Calculated properties

HSE predicts that Br on the N site (site 1 of 2) in orthorhombic zinc silicon nitride (6.25% Br doping) (remark: doubtful: the cells may differ in a second way, such as a distortion that only some of them made, so their differences needn't come from the stated change) has an average distance from the dopant site to its 2 nearest neighbors of 2.319 angstrom.
r²SCAN predicts that Se on the I site in triclinic CsGeBrI2 [P1, no. 1] (sublattice concentration 1/14) has an average distance from the dopant site to its 2 nearest neighbors of 2.436 angstrom and a ΔV/V (per-atom volumes) of -2.470 %.
r²SCAN predicts that P on the O site (next to 2 Ge) in melilite-type Ba2CuGe2O7 (sublattice concentration 1/28) has an average distance from the dopant site to its 2 nearest neighbors of 2.276 angstrom and a ΔV/V (per-atom volumes) of 1.657 %.
r²SCAN predicts that V substituting for Nb in Nb4BSi [P4/mcc] (1 in 16) (remark: doubtful: the cells may differ in a second way, such as a distortion that only some of them made, so their differences needn't come from the stated change) has an average distance from the dopant site to its 2 nearest neighbors of 2.300 angstrom.
r²SCAN+D3(BJ) gives Cl on the Br site in orthorhombic VBr2I [Cmcm, no. 63] (sublattice concentration 1/16) an average distance from the dopant site to its 2 nearest neighbors of 2.380 angstrom.
r²SCAN+D3(BJ) gives Sb on the Te site (site 2 of 2) in triclinic BiTe2Br4 [P-1, no. 2] (sublattice concentration 1/8) (remark: doubtful: a label or description may not fit the structure that was computed) an average distance from the dopant site to its 2 nearest neighbors of 2.746 angstrom.
r²SCAN gives N substituting for O (site 4 of 4) in BaSr2Ti3O9 [P4/mmm] (11.1% N) (remark: doubtful: the cell's symmetry or starting geometry may have kept it from a lower structure) an average distance from the dopant site to its 2 nearest neighbors of 2.076 angstrom.
r²SCAN predicts that P on the O site (next to 2 Ni) in cubic Y2Ni2O7 [Fd-3m, no. 227] (sublattice concentration 1/28) has an average distance from the dopant site to its 2 nearest neighbors of 1.662 angstrom and a ΔV/V (per-atom volumes) of 6.009 %.
r²SCAN predicts that Cl on the O site in cubic perovskite BaFeO3 (sublattice concentration 1/24) has an average distance from the dopant site to its 2 nearest neighbors of 2.341 angstrom and a ΔV/V (per-atom volumes) of 6.716 %.
HSE predicts that Br on the Mg site in tetragonal MgC2 (magnesium acetylide) [P4_2/mnm, no. 136] (sublattice concentration 1/16) (remark: doubtful: the cell's symmetry or starting geometry may have kept it from a lower structure) has an average distance from the dopant site to its 2 nearest neighbors of 2.097 angstrom.
HSE gives S on the O site (site 2 of 6) in ε-silver vanadium oxide (9.09% S doping) an average distance from the dopant site to its 2 nearest neighbors of 2.234 angstrom and a ΔV/V (per-atom volumes) of 24.69 %.
rev-vdW-DF2 gives Be substituting for Se in Se [P3121] (11.1% Be) an average distance from the dopant site to its 2 nearest neighbors of 2.222 angstrom and a ΔV/V (per-atom volumes) of -4.121 %.
HSE gives P on the C site in monoclinic PbCO2Cl [C2/m, no. 12] (sublattice concentration 1/8) (remark: doubtful: the cell's symmetry or starting geometry may have kept it from a lower structure) an average distance from the dopant site to its 2 nearest neighbors of 1.500 angstrom.
GGA-PBEsol predicts that Bi on the S site (site 3 of 4) in monoclinic RbNbS3 [Cm, no. 8] (sublattice concentration 1/18) (remark: doubtful: the result may have an error that comes from the set-up or the analysis) has an average distance from the dopant site to its 2 nearest neighbors of 2.822 angstrom.
GGA-PBEsol gives Bi on the Se site in orthorhombic Sb2SeTe2 [Pnma, no. 62] (sublattice concentration 1/8) an average distance from the dopant site to its 2 nearest neighbors of 2.980 angstrom and a ΔV/V (per-atom volumes) of -1.786 %.
r²SCAN gives Br on the Cl site in cubic MgInCl3 [Pm-3m, no. 221] (sublattice concentration 1/24) (remark: doubtful: the cell's symmetry or starting geometry may have kept it from a lower structure) an average distance from the dopant site to its 2 nearest neighbors of 2.605 angstrom and a ΔV/V (per-atom volumes) of 0.864 %.
r²SCAN predicts that Sb on the Ca site in antiperovskite Ca3SnO [Pm-3m, no. 221] (sublattice concentration 1/21) has an average distance from the dopant site to its 2 nearest neighbors of 2.890 angstrom and a ΔV/V (per-atom volumes) of 2.164 %.
HSE gives Si substituting for O (3-fold site) in SrSnO3 [Imma] (1 in 18) an average distance from the dopant site to its 2 nearest neighbors of 2.127 angstrom and a ΔV/V (per-atom volumes) of 7.245 %.